DFT results

Q: What does G0W0 from r2SCAN (with r2SCAN's spin-orbit coupling added) give for MgCdO2 (R-3m)?
A: The theoretical least direct gap by G0W0 with spin-orbit coupling is 3.95 eV and the theoretical excess of the least direct gap over the band gap by G0W0 with spin-orbit coupling is 0.55 eV.

Task: estimate the r2SCAN+rVV10 result for F-43m SiC(100) on Pnma Sr3GeO(010).
Answer: work of separation 2.33 J/m², shortest distance across 1.60 Å and interface dipole 3.40 eV